Simulation summary

Compound; Space group; Functional; Remark; Result
La₂OTe₂; No. 72; r2SCAN+rVV10; -; "electron density-of-states effective mass 0.41 m₀; effective DOS Nc (T = 300 K) 6.6e+18 cm^-3; E_CB2 − E_CB1 1.37 eV; hole effective mass 0.49 m₀; density of states effective mass of holes 0.65 m₀; effective density of states in the valence band at 300 K 1.3e+19 cm^-3"
AuScY₂N; No. 123; r²SCAN; -; "450 nm reflectance 37 %; 550 nm reflectance 46 %; 633 nm reflectance 40 %; 650 nm reflectance 39 %"
Li4GaBr5; P3m1; r2SCAN+rVV10 shifted to the HSE06 gap; -; "photon energy at which the direct absorption coefficient reaches 1 μm⁻¹ 3.74 eV; calculated absorption edge offset above Eg 0.82 eV; photon energy at which the direct absorption coefficient reaches 10 μm⁻¹ 3.83 eV; coefficient of direct absorption for 589 nm light 0.00 per μm; maximum theoretical PV efficiency for a 0.5-micrometer-thick absorber (direct absorption only) 0.6 %"
Ag₈Cu₄La; No. 139; r²SCAN; -; ΔHf -0.05 eV per atom
CaAgCuF6; P-31c; r²SCAN; -; mean atomic volume 13.8 Å3/atom
TaRuCuO₆; No. 102; r²SCAN; -; "magnitude of the spin contribution to the copper magnetic moment in the presence of SOC 0.77 Bohr magnetons; magnitude of the spin contribution to the ruthenium magnetic moment in the presence of SOC 1.37 Bohr magnetons"
Ti5Rh4Au; Pmmm; r²SCAN; -; "distance between the nearest titanium and rhodium atoms 2.62 angstrom; distance between the nearest titanium and gold atoms 2.83 angstrom"
C₁₁H₆ClMnO₄S; No. 2; r2SCAN+rVV10; -; "elastic modulus c44 11.3 GPa; elastic modulus c55 6.5 GPa; elastic modulus c66 5.6 GPa; elastic modulus c14 1.7 GPa; elastic modulus c15 -0.8 GPa; elastic modulus c16 2.0 GPa"
Fe₄TaHf₃; No. 123; r²SCAN; metallic, and in good metals electrons carry most of the heat; "B/G ratio 2.11; compressional wave velocity 4.65 km/s; transverse sound velocity 2.50 km/s; mean acoustic wave velocity 2.80 km/s; Debye temperature θD 336 K; κ_min 0.88 W m⁻¹ K⁻¹"
GaCs₃P₂; No. 14; r2SCAN+rVV10 shifted to the HSE06 gap; -; "refractive index in the long-wavelength limit 2.39; electronic contribution to the dielectric constant 5.71; n(589 nm) 2.80; long-wavelength birefringence 0.375; optical birefringence at 589 nm 0.669; photon energy at which the direct absorption coefficient reaches 1 μm⁻¹ 1.94 eV"
BiGaBa₂Sb; No. 59; r2SCAN+rVV10; -; antimony 5p density of states at the Fermi energy per eV per antimony atom 0.14
Li2TiSe3; C2/m; r²SCAN; -; mean atomic volume 19.1 Å3/atom